Calculated properties

Task: estimate the GGA-PBEsol result for CaRhNi (No. 74).
Answer: lowest zone-center optical phonon frequency (negative if imaginary) 116.6 cm-1, electron-phonon coupling constant λ 0.245 and electron mean free path at 300 K 7.569 nm

Q: What does HSE06+D3(BJ) give for Ta2Te3Se (P-3m1)?
A: The volume is 23 Å³ per atom.